Simulation summary

crystal & system & method & remark & surface density of contacts between the film's Ba and the electrode's Pd [per nm²] & shortest Ba(film)–Pd(electrode) distance [angstrom] & average Ba(film)–Pd(electrode) bond length [angstrom] \\
\hline
MFM capacitor at 0 V (ferroelectric: tetragonal P4mm BaTiO3 (001), both electrodes: Pd (001)) & 16 cation planes thick, ending in TiO2 below and BaO above, fcc Pd strained to fit the film, abrupt single-domain model, polarized toward the top interface, reached by spontaneous reversal from the opposite polarity, at the interface that the polarization points toward & r2SCAN+rVV10 & not checked against measurements & 31.8 & 2.97 & 3.77 \\